Calculated properties

With PET-MAD-S 1.6 (machine-learned potential), we obtain for Mo2NbTa (P2/m) (+3.6% uniaxial deformation along [100], cell otherwise fixed) an energy relative to the unstrained structure of 14.33 meV per atom and a uniaxial stress σ (positive in tension) of 7.374 GPa.
With PET-MAD-S 1.6+D3(BJ) (machine-learned potential), we obtain for BaO6SrTi2 (P4mm) (-1.6% isotropic strain within the (001) plane) an energy relative to the unstrained structure of 6.871 meV per atom and a mean biaxial stress (tension positive) of -5.684 GPa.
With LDA, we obtain for N2SiZn (R3m) (-2.4% isotropic strain within the (0001) plane) an energy relative to the unstrained structure of 16.09 meV per atom and a mean biaxial stress (tension positive) of -10.84 GPa.
Calculations on Fe2Co3Cu3 (P4mm) (+3.6% biaxial strain in the (001) plane, other dimensions held) with EAM (force field) yield an energy relative to the unstrained structure of 24.01 meV per atom and a mean biaxial stress (tension positive) of 8.448 GPa.
With Tersoff (force field), we obtain for Ge2Si (P3m1) (-1.5% [11-20] uniaxial strain) an energy relative to the unstrained structure of 2.201 meV per atom and a uniaxial stress σ (positive in tension) of -2.151 GPa.
With SevenNet-0 (machine-learned potential), we obtain for O4TaTi (Cmmm) (+1% isotropic strain within the (100) plane) an energy relative to the unstrained structure of 2.911 meV per atom and a mean biaxial stress (tension positive) of 3.983 GPa.
With r2SCAN, we obtain for Al2GaIn3N6 (P3m1) (+0.5% isotropic strain within the (10-10) plane) an energy relative to the unstrained structure of 0.514 meV per atom and a mean biaxial stress (tension positive) of 1.540 GPa.
Calculations on Ba3Si8Sr (R32) (+0.8% isotropic strain within the (11-20) plane) with PBEsol yield an energy relative to the unstrained structure of 1.160 meV per atom and a mean biaxial stress (tension positive) of 0.988 GPa.
With LDA, we obtain for hexagonal diamond Si (P63/mmc) (-1% uniaxial strain along [1-100]) an energy relative to the unstrained structure of 1.085 meV per atom and a uniaxial stress σ (positive in tension) of -1.776 GPa.
Calculations on S4SnTi (P3m1) (biaxially strained by +2% in the (0001) plane, cell otherwise fixed) with PBE+D3(BJ) yield an energy relative to the unstrained structure of 7.829 meV per atom and a mean biaxial stress (tension positive) of 3.080 GPa.
With PBEsol, we obtain for Cs2Sn2Cl3Br3 (P4mm) (+1.6% biaxial strain in the (110) plane, other dimensions held) (remark: doubtful) an energy relative to the unstrained structure of 1.957 meV per atom.
Calculations on Al8Fe4Y (I4/mmm) (-1.6% isotropic strain within the (001) plane) with PBEsol (remark: doubtful) yield an energy relative to the unstrained structure of 7.492 meV per atom.